{"compound": "trigonal Li₃ScBi₂", "space_group": "P-3m1", "method": "SevenNet-0 (machine-learned potential)", "enthalpy of formation [eV/atom]": -0.6}
{"compound": "tetragonal CaNi₂Sb₂", "space_group": "I4/mmm", "method": "WC", "remark": "doubtful: it includes the strain energy of another functional's geometry", "enthalpy of formation [eV/atom]": -0.5}
{"compound": "rhombohedral RbMoBr₆", "space_group": "R-3m", "method": "MS0", "remark": "doubtful: it includes the strain energy of another functional's geometry", "enthalpy of formation [eV/atom]": -0.9}
{"compound": "rhombohedral Sr₂PtLi", "space_group": "R3m", "method": "rMS-RPBEl", "remark": "doubtful: it includes the strain energy of another functional's geometry", "enthalpy of formation [eV/atom]": -0.4}